Computed values

* C24H21F2NO3 in P1: r²SCAN+rVV10 d<sub>NN</sub>(H–O) 0.99 angstrom, d<sub>NN</sub>(H–N) 1.02 angstrom, d<sub>NN</sub>(C–H) 1.08 angstrom, d<sub>NN</sub>(C–O) 1.24 angstrom, d<sub>NN</sub>(C–F) 1.35 angstrom, minimum C–C interatomic distance 1.38 angstrom
* intermetallic Sr<sub>3</sub>Zn<sub>2</sub>Al in Pnma: r2SCAN d<sub>NN</sub>(Zn–Al) 2.62 angstrom, d<sub>NN</sub>(Sr–Zn) 3.31 angstrom, d<sub>NN</sub>(Sr–Al) 3.32 angstrom
* SrOs2F11 in I4/mcm: r2SCAN d<sub>NN</sub>(Os–F) 1.85 angstrom, d<sub>NN</sub>(Sr–F) 2.53 angstrom
* Rb<sub>2</sub>NaHoF<sub>6</sub> (rubidium sodium holmium fluoride) in Fm-3m: r2SCAN d<sub>NN</sub>(Ho–F) 2.15 angstrom, d<sub>NN</sub>(Na–F) 2.26 angstrom, d<sub>NN</sub>(Rb–F) 3.11 angstrom